First-principles data

We ran HSE06 on the (100) surface of OsSbTe in P21/c (12.1 Å film) and found that its theoretical lowest direct band-gap energy E_dir is 0.625 eV.
We ran r2SCAN on the (010) surface of GeSiC in Cm, monoclinic (6.6 Å film) and found that its density of electronic states g(E) within roughly 0.2 eV on either side of the Fermi level is 0.312 states/eV per atom.
We ran PBEsol on a neutral Pt-site vacancy (V_Pt) in Lu4PtCd in F-43m, cubic (24-atom cell, from the pure elements) and found that its ΔE_f is 3.30 eV.
We ran r2SCAN on MgSc2Si2 in P4/mbm and found that its R(589 nm) is 53.30 %, its refractive index at 589 nm is 3.506, its imaginary part of the refractive index at 589 nm is 3.119, its refractive index at 193 nm is 1.482 and its imaginary part of the refractive index at 193 nm is 2.289.
When a neutral Al-site vacancy (V_Al) in ordered Zr3In0.5Al0.5 in Pm-3, cubic (32-atom cell) is calculated with r2SCAN, the density of electronic states g(E) within roughly 0.4 eV on either side of the Fermi level is 1.099 states/eV per atom.
We ran MACE-MPA-0 (machine-learned potential) on Sc4O in Cmce and found that its enthalpy of formation is -1.23 eV atom⁻¹.
We ran r2SCAN on MgPdF4 in Cmmm and found that its cell volume per atom is 12.4 Å³/atom.
When MgGdAg in P31m, trigonal is calculated with HISS (remark: not the ground state), the density of electronic states g(E) within roughly 0.4 eV on either side of the Fermi level is 0.559 states/eV per atom, the degree of spin polarisation around E_F is 5.38 % and the largest on-site spin moment is 7.409 μ_B.
We ran HSE06 on BeAg2SiTe2Se2 in C2, monoclinic and found that its enthalpy of formation is -0.38 eV atom⁻¹.
We ran r2SCAN+rVV10 on a neutral P-on-As antisite (site 2 of 2) in In7P3As4 in Imm2 (28-atom cell, from the pure elements) and found that its ΔE_f is 0.02 eV.
We ran r2SCAN0 on lanthanum oxyorthosilicate in P2_1/c, monoclinic and found that its theoretical largest spacing between adjacent energy levels near the Fermi level is 7.218 eV and its theoretical gap between the highest occupied and lowest unoccupied levels is 7.218 eV. In the lab, it shows an optical gap of 4.94 eV (undoped, indirect Tauc plot, diffuse reflectance).
When Fe4Pd5 in I4/mmm, tetragonal is calculated with HSE06, the net magnetic moment μ is 1.67 μB/atom.
We ran OFR2 on Mg4IrRh3 in R-3m, rhombohedral and found that its theoretical electronic band gap is 0.00 eV.
We ran SevenNet-0+D3(BJ) (machine-learned potential) on In6PSb5 in C2, monoclinic and found that its cell volume per atom is 33.3 Å³/atom.
When the (110) surface of La3FeC3 in Cmcm, orthorhombic (13.4 Å film) is calculated with PBEsol, the surface formation energy is 1.62 J/m2.
When a Sb atom occupying an Au lattice site (Sb_Au) in CrMn2AuN in P2, monoclinic (1 in 6) is calculated with r2SCAN (remark: doubtful), the substitution energy is 1.07 eV.
We ran rev-vdW-DF2 on the (100) surface of HfCu2Si2 in I4/mmm, tetragonal (7.4 Å film) and found that its workfunction is 4.86 eV.
We ran MS1 on neutral H at an interstitial site (H_i) in PtAgF6 in R-3, rhombohedral (32-atom cell) and found that its density of electronic states g(E) within roughly 0.4 eV on either side of the Fermi level is 0.576 states/eV per atom.
We ran PBEsol on the (100) surface of Ga3NAsSb in Imm2, orthorhombic (11.2 Å film) and found that its workfunction is 4.50 eV.
We ran BEEF-vdW on the (11-20) surface of BaCu2Al in R-3m (12.8 Å film) (remark: doubtful) and found that its density of electronic states g(E) within roughly 0.2 eV on either side of the Fermi level is 0.786 states/eV per atom.
We ran PET-OMAD-S (machine-learned potential) on Be8Hf3Zr in Fmmm and found that its cell volume per atom is 13.0 Å³/atom.
We ran HSE06 on a Bi atom occupying a Zn lattice site (Bi_Zn) in wurtzite-derived zinc silicon nitride (1 in 8) and found that its lattice parameter along the a axis is 5.285 Å, its length of lattice vector b is 6.389 Å, its c lattice constant is 5.097 Å, its avg. dopant–NN distance (4 neighbors) is 2.394 Å and its volume change per atom is 4.466 %.
We ran r2SCAN+SOC on a neutral Zr-site vacancy (V_Zr) in MgZrGa6 in P4/mmm, tetragonal (32-atom cell, from the pure elements) and found that its ΔE_f is 2.43 eV.
We ran TASK on the (010) surface of orthorhombic zinc tin nitride in Pna2_1, orthorhombic (10.1 Å film) and found that its E_vac − E_VBM is 5.40 eV.
We ran HSE06 on a (010)-oriented film of Ag2AlF5 (about 14 Å thick (on the ordered crystal's own axes), with Cl for the outermost F) and found that its theoretical lowest direct band-gap energy E_dir is 2.738 eV.
We ran r2SCAN on ordered NpAs0.75P0.25 in Im-3m, cubic (remark: doubtful: the cell and its end members may not have kept one structure) and found that its mixing energy relative to NpAs and NpP in the Pm-3m structure is 9.045 meV/atom.
We ran SevenNet-l3i5 (machine-learned potential) on Zn4In4GaGe3 in P1, triclinic (remark: doubtful: it relaxed to a cell whose proportions differ from the given one's by over 8%) and found that its transverse acoustic velocity v_T in polycrystalline form is 1.071 km s⁻¹ and its Debye temperature from elastic wave velocities is 131.1 K.
When the (100) surface of Rb2CdSnTe4 in I-42m, tetragonal (8.8 Å film) is calculated with HISS, the theoretical electronic band gap is 2.42 eV.
When the (10-10) surface of URhIn in P-62m, hexagonal (6.2 Å film) is calculated with PBEsol+SOC (remark: doubtful: differences from other cells or methods may come from unequal k-meshes, smearings or other settings), the largest on-site spin moment is 2.015 μ_B and the highest atom-resolved orbital moment m_L in absolute value is 3.200 μ_B.
We ran SG4 on PtCu5Zn6 in Immm, orthorhombic and found that its theoretical electronic band gap is 0.00 eV.
When a sheet of LaTlI is calculated with BEEF-vdW, the E_vac − E_VBM is 4.35 eV.
When a Cr atom occupying a Pd lattice site (Cr_Pd) in pyrite-type palladium diselenide (1 in 8) is calculated with LDA, the density of electronic states g(E) within roughly 0.4 eV on either side of the Fermi level is 0.600 states/eV per atom, the degree of spin polarisation around E_F is -5.27 %, the total spin magnetic moment of the cell is 2.105 μ_B and the largest on-site spin moment is 2.402 μ_B.